{"formula": "a-SiO2 with a surface OH coverage of 4.1 per nm²", "case": "reaction C4H7O2* + H2 → nPrCOOH + H* at a full inhibitor layer of butanoic acid (bound by nPrCOOH + OH* → C4H7O2* + H2O; 3.4 per nm²), cell footprint 1.45 nm²", "xc": "ωB97M-V//r2SCAN+rVV10", "remark": "r2SCAN+rVV10 missed its lab check on layers' densities and losses; one patch of a glass that a learned potential made; the slab has a lower form", "reaction energy (from the separated reactants to the adsorbed products) [eV]": 0.53, "reaction energy (from the separated reactants to the separated products) [eV]": 1.49, "desorption energy of the gaseous product [eV]": 0.96}
{"formula": "amorphous HfO2 with 6.7 OH per nm²", "case": "reaction OH* + BuSH → SBu* + H2O (BuSH = butanethiol), 1.19 nm² cell", "xc": "r2SCAN+rVV10", "remark": "not checked against measurements; one patch of a glass that a learned potential made", "reaction energy (from the separated reactants to the adsorbed products) [eV]": -1.05, "reaction energy (from the separated reactants to the separated products) [eV]": -0.07, "desorption energy of the gaseous product [eV]": 0.98}